Simulation summary

compound & symmetry & system & theory & volume [Å³/atom] \\
\hline
Zr4N2AsSb & P-6m2 & - & LAK & 17.2 \\
monoclinic TaW$_{3}$N$_{4}$ & No. 6 & - & GGA-PBEsol & 11.9 \\
tetragonal PdNbHf & No. 129 & - & r²SCAN & 18.1 \\
rhombohedral Pb$_{3}$HgSe$_{3}$Te & No. 160 & pressure: 2 GPa & GFN1-xTB (tight binding) & 24.2 \\
tetragonal HgMgS$_{2}$ & No. 115 & - & PET-OMat-S (machine-learned potential) & 24.9 \\
cubic IrKCs$_{2}$O$_{6}$ & No. 225 & - & HSE & 18.6 \\
tetragonal GeSi$_{3}$ & No. 115 & pressure: 1 GPa & GFN1-xTB (tight binding) & 22.3 \\
rhombohedral CaRaSe$_{2}$ & No. 166 & - & optB88-vdW & 32.3 \\
monoclinic PbSnS$_{4}$ & No. 14 & - & HSE & 27.1 \\
trigonal HgGeS & No. 156 & under biaxial strain of +1.2% in the (0001) plane & rVV10 & 26.6 \\
tetragonal Al$_{5}$CoNbTi & No. 123 & - & r²SCAN & 15.0 \\
rhombohedral LuNaPo$_{2}$ & No. 166 & - & r²SCAN & 33.1 \\